Calculated properties

rev-vdW-DF2 run on VPtSe2Te2 (P2/m) finished: net magnetization = 0.2 μB/atom